Calculated properties

HSE06 hybrid DFT run on rhombohedral FrKCl₂ (francium potassium chloride) (space group R3̄m, No. 166) finished: theoretical largest gap near EF = 5.774 eV, theoretical highest occupied to lowest unoccupied eigenvalue gap = 5.774 eV
HSE06 hybrid DFT run on monoclinic Li₂YScSe₄ (lithium yttrium scandium selenide) (space group P2/m, No. 10), neutral Li monovacancy (site 1 of 2), periodic cell with 32 atoms finished: theoretical largest gap near EF = 2.164 eV, theoretical highest occupied to lowest unoccupied eigenvalue gap = 0.000 eV
HSE06 hybrid DFT run on orthorhombic Sr₃Sn₂O₇ (strontium tin oxide) (space group Cmcm, No. 63), Si-on-Sn substitution, 12.5% Si-doped finished: theoretical largest gap near EF = 4.005 eV, theoretical highest occupied to lowest unoccupied eigenvalue gap = 4.005 eV
GAM run on CdGa4O7 (space group C2/c), Si substituting for Ga (site 2 of 2), 1 in 8 finished: theoretical largest gap near EF = 2.315 eV, theoretical highest occupied to lowest unoccupied eigenvalue gap = 0.000 eV